Q: What does HSE06 on r2SCAN geometries give for an O atom (bonded to 1 Ga and 2 Zn; 2.66 Å from the defect) at an O vacancy holding one H (charge +1; as H on metal; the missing O was bonded to 1 In and 3 Zn; nearest metals Zn at 1.9 Å, In at 1.9 Å, Zn at 2.0 Å, Zn at 3.1 Å and Zn at 3.2 Å) in InGaZnO<sub>4</sub> (amorphous, low density, 4.75 g/cm³) (remark: such values missed their lab check; a learned potential made the glass)?
A: The quadrupole coupling C_Q of ¹⁷O is 5.55 MHz.

Q: What does PBE0-D3(BJ)//ωB97X-D3(BJ) give for the gas-phase dissociation B(NHMe)3 → B(NHMe)2 + NHMe (remark: not checked against measurements)?
A: The bond dissociation energy at 0 K is 4.87 eV.

Q: What does HSE06 on r2SCAN+rVV10 geometries give for polar Pca2₁ ZrO<sub>2</sub> containing Er on 6.25% of cation sites together with compensating O-site vacancies on 1.56% of O sites ((001) film, 0% epitaxial strain, one Zr<sub>30</sub>Er<sub>2</sub>O<sub>63</sub> SQS supercell) (remark: not checked against measurements; 4f levels left out)?
A: The calculated band gap (counting any defect levels) is 4.8 eV.

Q: What does RPBE give for an Al adatom on Mo(110) (remark: the same calculation in r2SCAN+rVV10 missed its lab check on metal adatoms)?
A: The adsorption energy from the free atom (negative if bound) is -3.533 eV.

Task: estimate the rev-vdW-DF2 result for CH<sub>3</sub>C(CH<sub>3</sub>)O* on N/Ti-terminated TiN(100) (remark: this method missed its lab check).
Answer: adsorption energy (negative if bound) -0.96 eV and formation energy (against CH4(g), H2O(g) and H2(g)) 1.91 eV

Q: What does HSE06 ΔSCF on r2SCAN+rVV10 geometries give for a C atom (bonded to H, O and C, and to O of the surface) of intact adsorbed butanal on amorphous HfO<sub>2</sub> bearing 6.7 OH groups per square nanometer (areal coverage of 0.84 per square nanometer) (remark: its lab check passed, but had no case like this; one small patch, and a learned potential made the glass; a bond of the surface opens)?
A: The core-level C 1s binding energy (from the vacuum level of the adsorbate-free surface, calibrated to one measured line) is 292.44 eV.

Task: estimate the r2SCAN+rVV10 result for hydroxylated bixbyite In<sub>2</sub>O<sub>3</sub>(111) (3.4 bridging OH nm⁻²) after exchange of 2.3 OH nm⁻² for F (simulation cell with a 1.78 nm² cross-section parallel to the surface).
Answer: mean Bader charge (added F bonded to 2 In) -0.79 e and mean F-In bond length (added F bonded to 2 In) 2.244 Å

Q: What does optB86b-vdW on r2SCAN geometries give for Ti diffusing by the vacancy mechanism in CuAl<sub>2</sub> (space group I4/mcm) (Al-site species + V_Al pair, chemical-potential range cut off by elemental precipitation or spontaneous vacancies, stability against other compounds not imposed) (remark: the same calculation in r2SCAN missed its lab check; diffusion in real samples may be far faster)?
A: The activation energy of diffusion with equilibrium vacancies (Cu-rich) is 1.74 eV and the activation energy of diffusion with equilibrium vacancies (Al-rich) is 1.98 eV.

Q: What does ωB97X-D3(BJ) give for the transition state for the gas-phase reaction of SiCl(CH<sub>3</sub>)<sub>3</sub> with Si(OH)(NH<sub>2</sub>)<sub>3</sub> to give Si(CH<sub>3</sub>)<sub>3</sub>(OSi(NH<sub>2</sub>)<sub>3</sub>) and HCl (singlet path; second reactant: a molecular model of a silanol on nitride; surface modeled: silicon nitride)?
A: The magnitude of the imaginary frequency is 136 cm-1 and the total Hirshfeld charge on the first reactant's atoms is -0.22 e.

Task: estimate the harmonic transition-state theory on rev-vdW-DF2 result for the reaction Ru(C2H5)Cp(CO)2* → Ru(CH3CH)Cp(CO)2* + H* on Ru(10-11) (remark: this method missed its lab check on barriers).
Answer: log10 of the forward rate constant in s⁻¹ (200 °C) 10.2, log10 of the forward rate constant in s⁻¹ (300 °C) 10.7, log10 of the forward rate constant in s⁻¹ (400 °C) 11.1, log10 of the backward rate constant in s⁻¹ (300 °C, per site at unit coverages) -3.5 and log10 of the reaction probability per collision from the gas (300 °C) 0.0

Task: estimate the harmonic transition-state theory on rev-vdW-DF2 result for the reaction Co(tmeda)(C2H5)Cl* → Co(tmeda)(C2H4)Cl* + H* on Al/Co-terminated CoAl(110) (tmeda: tetramethylethylenediamine) (remark: this method missed its lab check on barriers; a pose with a barely broken bond is lower; the program warned about an electronic state).
Answer: log10 of the backward rate constant in s⁻¹ (300 °C, per site at unit coverages) 0.7

Q: What does LDA give for polar orthorhombic (Pca21) Hf<sub>0.5</sub>Zr<sub>0.5</sub>O<sub>2</sub> ((011) film, -2% epitaxial strain, one Hf<sub>16</sub>Zr<sub>16</sub>O<sub>64</sub> SQS supercell) (remark: not checked against measurements)?
A: The mean static permittivity (at fixed strain) is 22.0, the static permittivity normal to the film (at fixed strain) is 23.6, the mean optical permittivity is 5.34, the static permittivity along the long axis a (at fixed strain) is 18.9, the static permittivity along b (at fixed strain) is 24.3 and the static permittivity along the polar axis c (at fixed strain) is 22.7.